Computed values

| Compound | Space group | Case | Method | Remark | Result |
|---|---|---|---|---|---|
| YNb2Pd9 | I4/mmm | neutral vacancy on the palladium sublattice (V(Pd)) (site 3 of 4), 24-atom simulation cell | r²SCAN | - | mean outward NN displacement Δr around the defect -0.048 angstrom; largest atomic shift in the host crystal 0.080 angstrom |
| Ti5WMn4 | P4/mmm | neutral vacancy on the titanium sublattice (V(Ti)) (8-fold site), 40-atom simulation cell | PBEsol | - | mean outward NN displacement Δr around the defect -0.039 angstrom; largest atomic shift in the host crystal 0.045 angstrom |
| SrGa2B2O7 | Cmcm | neutral vacancy on the oxygen sublattice (V(O)) (site 1 of 4), 48-atom simulation cell | HSE06 | - | mean outward NN displacement Δr around the defect -0.294 angstrom; largest atomic shift in the host crystal 0.613 angstrom |
| ordered Cd0.625Hg0.25Zn0.125S | P1 | neutral mercury on the cadmium site (Hg(Cd)) (site 3 of 5), 32-atom simulation cell | HSE06 | - | mean outward NN displacement Δr around the defect 0.014 angstrom; largest atomic shift in the host crystal 0.024 angstrom |
| Mg14NbBi | P-6m2 | neutral Mg vacancy (next to 12 Mg), 48-atom cell | r²SCAN | - | mean outward NN displacement Δr around the defect -0.027 angstrom; largest atomic shift in the host crystal 0.064 angstrom |
| SnGeSiO6 | P312 | neutral vacancy on the oxygen sublattice (V(O)), 27-atom simulation cell | r²SCAN | - | mean outward NN displacement Δr around the defect -0.079 angstrom; largest atomic shift in the host crystal 0.368 angstrom |
| Ti3B2 | P4/mbm | neutral vacancy on the titanium sublattice (V(Ti)) (12-fold site), 30-atom simulation cell | r²SCAN | - | mean outward NN displacement Δr around the defect -0.011 angstrom; largest atomic shift in the host crystal 0.153 angstrom |
| La5Pt2Sn | Fmmm | neutral tin on the platinum site (Sn(Pt)) (site 2 of 2), 32-atom simulation cell | r²SCAN | - | mean outward NN displacement Δr around the defect 0.137 angstrom; largest atomic shift in the host crystal 0.265 angstrom |
| Pb5SnS5Se | Pm | neutral Se-on-S antisite (site 5 of 5), 24-atom cell | r²SCAN | - | mean outward NN displacement Δr around the defect 0.047 angstrom; largest atomic shift in the host crystal 0.096 angstrom |
| LaPt4Zn | F-43m | neutral vacancy on the lanthanum sublattice (V(La)), 24-atom simulation cell | r²SCAN | - | mean outward NN displacement Δr around the defect -0.339 angstrom; largest atomic shift in the host crystal 1.244 angstrom |
| TiFePd4 | Cmmm | neutral palladium on the iron site (Pd(Fe)), 36-atom simulation cell | r²SCAN | doubtful | mean outward NN displacement Δr around the defect 0.016 angstrom; largest atomic shift in the host crystal 0.046 angstrom |
| ScGe3 | Cmcm | neutral germanium on the scandium site (Ge(Sc)), 32-atom simulation cell | r²SCAN | - | mean outward NN displacement Δr around the defect 0.014 angstrom; largest atomic shift in the host crystal 0.085 angstrom |
| NiAuAgIn2 | P3m1 | neutral silver on the gold site (Ag(Au)), 30-atom simulation cell | PBEsol | - | mean outward NN displacement Δr around the defect 0.002 angstrom; largest atomic shift in the host crystal 0.090 angstrom |
| Co6ZrSi4 | P-6m2 | neutral Si-on-Co antisite (12-fold site), 33-atom cell | r²SCAN | - | mean outward NN displacement Δr around the defect 0.015 angstrom; largest atomic shift in the host crystal 0.129 angstrom |
| rocksalt potassium chloride | Fm-3m | neutral vacancy on the chlorine sublattice (V(Cl)), 32-atom simulation cell | r²SCAN | - | mean outward NN displacement Δr around the defect 0.017 angstrom; largest atomic shift in the host crystal 0.017 angstrom |
| Mg6VCrO8 | P4/mmm | neutral O vacancy (next to 2 Cr and 4 Mg), 32-atom cell | r²SCAN | - | mean outward NN displacement Δr around the defect -0.020 angstrom; largest atomic shift in the host crystal 0.120 angstrom |
| Pd7Te | Fm-3m | neutral palladium on the tellurium site (Pd(Te)), 32-atom simulation cell | r²SCAN | - | mean outward NN displacement Δr around the defect -0.012 angstrom; largest atomic shift in the host crystal 0.012 angstrom |
| InNH5OF4 | P-1 | neutral F vacancy (site 1 of 4), 24-atom cell | HSE06 | doubtful: the result may have an error that comes from the set-up or the analysis | mean outward NN displacement Δr around the defect 0.198 angstrom |
| TaRuGe | P-6m2 | neutral Ge vacancy, 36-atom cell | r²SCAN | - | mean outward NN displacement Δr around the defect -0.102 angstrom; largest atomic shift in the host crystal 0.102 angstrom |
| Lu4Ru7Ge6 | Im-3m | neutral Ru vacancy (4-fold site), 34-atom cell | r²SCAN | - | mean outward NN displacement Δr around the defect -0.032 angstrom; largest atomic shift in the host crystal 0.059 angstrom |
| HfAu2 | I4/mmm | neutral vacancy on the gold sublattice (V(Au)), 27-atom simulation cell | r²SCAN | - | mean outward NN displacement Δr around the defect -0.049 angstrom; largest atomic shift in the host crystal 0.162 angstrom |
| TiSnSSe3 | - | neutral vacancy on the sulfur sublattice (V(S)) (3-fold site) in a sheet, 36-atom simulation cell | r²SCAN | doubtful: the result may have an error that comes from the set-up or the analysis | mean outward NN displacement Δr around the defect 0.491 angstrom |
| W2TiMoTe8 | P1 | neutral Te-on-W antisite, 24-atom cell | r²SCAN+rVV10 | - | mean outward NN displacement Δr around the defect 0.306 angstrom; largest atomic shift in the host crystal 0.721 angstrom |
| lithium sulphate | Cmcm | neutral vacancy on the oxygen sublattice (V(O)) (2-fold site), 42-atom simulation cell | HSE06 | doubtful: a label or description may not fit the structure that was computed | mean outward NN displacement Δr around the defect -0.077 angstrom |